First-principles data

a-InGaZnO₄ obtained at a quenching rate of 3 K ps⁻¹, O atom (bonded to 1 In and 2 Zn at 1.89 to 2.09 Å), defect-free, melt-quenched sample 1 by LAK on r²SCAN geometries (remark: such values missed their lab check; a learned potential made the glass) → quadrupole coupling C_Q of ¹⁷O 3.15 MHz